| Formula | Space group | Theory | Result |
|---|---|---|---|
| ScLi2Cs3Cl2F6 | P-3m1 | r²SCAN | electronic permittivity 2.34; lowest optical vibration at Γ -24 cm⁻¹; highest vibration at Γ, with the longitudinal shift 582 cm⁻¹ |
| palmierite-type V2Sr3O8 | - | HSE06 | electronic permittivity 3.41; lowest optical vibration at Γ -74 cm⁻¹; highest vibration at Γ, with the longitudinal shift 1000 cm⁻¹ |
| La2(N3)NF2 | C2/m | r2SCANh | electronic permittivity 3.47; lowest optical vibration at Γ 38 cm⁻¹; highest vibration at Γ, with the longitudinal shift 2169 cm⁻¹ |
| V2HfO7 | R-3 | r2SCAN+U | electronic permittivity 3.86 |
| monoclinic Ti2La2O7 | - | r²SCAN | electronic permittivity 5.17; lowest optical vibration at Γ 37 cm⁻¹; highest vibration at Γ, with the longitudinal shift 823 cm⁻¹; mean frequency of the polar vibrations 80 cm⁻¹ |
| Gd2Si2O7 | Fd-3m | HSE06, on the structure from r2SCAN | electronic permittivity 3.82 |
| Ti3O4(TeO3)2 | P-1 | HSE06 | electronic permittivity 5.19; lowest optical vibration at Γ 47 cm⁻¹; highest vibration at Γ, with the longitudinal shift 904 cm⁻¹ |
| Bi3NaS5 | C2/c | r²SCAN | electronic permittivity 9.84 |
| Cu2MgTiO4 | C2/m | r2SCAN+U | electronic permittivity 5.74; lowest optical vibration at Γ 81 cm⁻¹; highest vibration at Γ, with the longitudinal shift 768 cm⁻¹; lowest polar vibration 107 cm⁻¹; static birefringence 3.65 |
| Hf3GeO8 | P-43m | r²SCAN | electronic permittivity 4.58; lowest optical vibration at Γ 104 cm⁻¹; highest vibration at Γ, with the longitudinal shift 771 cm⁻¹; mean frequency of the polar vibrations 239 cm⁻¹ |
| scheelite-type VDyO4 | - | r²SCAN | electronic permittivity 4.63; lowest optical vibration at Γ 117 cm⁻¹; highest vibration at Γ, with the longitudinal shift 920 cm⁻¹; mean frequency of the polar vibrations 199 cm⁻¹ |
| V3GaO9 | C2/c | r²SCAN | electronic permittivity 3.82; lowest optical vibration at Γ 39 cm⁻¹; highest vibration at Γ, with the longitudinal shift 1054 cm⁻¹ |
| Ti3Ca4O10 | Pbca | r²SCAN | electronic permittivity 5.07; lowest optical vibration at Γ 46 cm⁻¹; highest vibration at Γ, with the longitudinal shift 808 cm⁻¹; mean frequency of the polar vibrations 69 cm⁻¹ |
| CaNaBr5 | Pnma | HSEsol | electronic permittivity 3.59; lowest optical vibration at Γ 16 cm⁻¹; highest vibration at Γ, with the longitudinal shift 252 cm⁻¹ |
| ZrCuNa2O4 | C2/m | HSE06, on the structure from r2SCAN+U | electronic permittivity 3.68 |
| Mg4As2Te | Fd-3m | HSEsol | electronic permittivity 6.63; lowest optical vibration at Γ 50 cm⁻¹; highest vibration at Γ, with the longitudinal shift 342 cm⁻¹ |
| Hf2YRbO6 | C2/m | r2SCAN0 | electronic permittivity 3.13 |
| TaRhSmNaO6 | P2_1/m | r²SCAN | electronic permittivity 6.41; lowest optical vibration 46 cm⁻¹; highest vibration at Γ, with the longitudinal shift 924 cm⁻¹; largest principal Born charge of Ta 10.43 e; largest principal refractive index 2.57 |
| ZrMnRbF7 | Cmcm | PBEsol+U | electronic permittivity 2.39; lowest optical vibration 18 cm⁻¹; highest vibration at Γ, with the longitudinal shift 589 cm⁻¹; largest principal Born charge of Zr 4.71 e; largest principal refractive index 1.55 |
| InSi2P | Pca2_1 | r²SCAN | electronic permittivity 11.24 |
| orthorhombic W3Y2O12 | Pbcn | r²SCAN | electronic permittivity 2.65; lowest optical vibration at Γ 30 cm⁻¹; highest vibration at Γ, with the longitudinal shift 1019 cm⁻¹ |
| Ta2Hg2O7 pyrochlore | - | r2SCANh | electronic permittivity 5.62; lowest optical vibration at Γ 45 cm⁻¹; highest vibration at Γ, with the longitudinal shift 920 cm⁻¹ |
| AuSi2P3 | Cmc21 | HSEsol | electronic permittivity 12.91; lowest optical vibration at Γ 54 cm⁻¹; highest vibration at Γ, with the longitudinal shift 562 cm⁻¹ |
| gamma-Ti3O5 | C2/c | PBEsol+U | electronic permittivity 5.88; lowest optical vibration 81 cm⁻¹; highest vibration at Γ, with the longitudinal shift 827 cm⁻¹; largest principal Born charge of Ti 6.56 e; largest principal refractive index 2.48 |
| Mg2CdZnSi3As6S | P1 | r2SCANh | electronic permittivity 8.34; lowest optical vibration at Γ 70 cm⁻¹; highest vibration at Γ, with the longitudinal shift 421 cm⁻¹ |
| La2CdZnTi2O9 | P21/c | HSE06 | electronic permittivity 4.90; lowest optical vibration at Γ 49 cm⁻¹; highest vibration at Γ, with the longitudinal shift 761 cm⁻¹ |
| LiMgGeSi2N5 | P21 | r²SCAN | electronic permittivity 4.34; lowest optical vibration at Γ 172 cm⁻¹; highest vibration at Γ, with the longitudinal shift 1064 cm⁻¹ |
| GaAlO3 | Pna21 | r²SCAN | electronic permittivity 3.42; lowest optical vibration at Γ 89 cm⁻¹; highest vibration at Γ, with the longitudinal shift 855 cm⁻¹; mean frequency of the polar vibrations 275 cm⁻¹ |
| ZnTi3O7 | R3 | r2SCANh | electronic permittivity 5.06; lowest optical vibration at Γ 140 cm⁻¹; highest vibration at Γ, with the longitudinal shift 873 cm⁻¹ |
| orthorhombic inverse perovskite Ca3GeO | Pnma | r²SCAN | electronic permittivity 12.95; lowest optical vibration at Γ 27 cm⁻¹; highest vibration at Γ, with the longitudinal shift 429 cm⁻¹; mean frequency of the polar vibrations 136 cm⁻¹ |
| ZrScLaBaO6 | C2/m | r²SCAN | electronic permittivity 4.60; lowest optical vibration at Γ 47 cm⁻¹; highest vibration at Γ, with the longitudinal shift 752 cm⁻¹; mean frequency of the polar vibrations 116 cm⁻¹ |
| hexagonal Li2O2 | P63/mmc | r²SCAN | electronic permittivity 2.89; lowest optical vibration 136 cm⁻¹; highest vibration at Γ, with the longitudinal shift 824 cm⁻¹; polar coupling factor 1/ε∞ − 1/ε0 0.230 |